First-principles data

compound & system & functional & remark & result \\
\hline
amorphous Si3N4 & Tl on Si's site, mean over sites & hybrid DFT (HSE06) & this method failed its lab check in oxides; a learned potential made the glass & effective U for charge state -2 -0.68 eV \\
melt-quenched amorphous La40O60 & electrons trapped by the film itself, site average & hybrid DFT (HSE06) & this method failed its lab check; a learned potential made the glass & effective U for charge state -1 0.41 eV \\
melt-quenched amorphous Hf16.67O66.67Si16.67 & antimony incorporated on the hafnium site, site average & hybrid DFT (HSE06) & this method failed its lab check; a learned potential made the glass & effective U for charge state 0 -0.72 eV \\
melt-quenched amorphous N40O20Si40 & platinum incorporated on the silicon site, site average & hybrid DFT (HSE06) & this method failed its lab check in oxides; a learned potential made the glass; only 1 of 6 sites gave a value & effective U for charge state 0 1.34 eV \\